Calculated properties

diamond cubic Si in Fd-3m, B on Si's site next to interstitial Cr, charge 0, spin 5/2, about C3v symmetry, nucleus: Si with 4 Si at 2.34 to 2.46 Å and 1 Cr at 2.48 Å, 2.48 Å from the atom with the most spin, mean of 3 alike / HSE06 (remark: the isotropic part lacks core polarization) / principal ²⁹Si hyperfine value (smallest in size): 5.85 MHz / principal ²⁹Si hyperfine value (middle in size): 7.63 MHz / principal ²⁹Si hyperfine value (largest in size): 9.30 MHz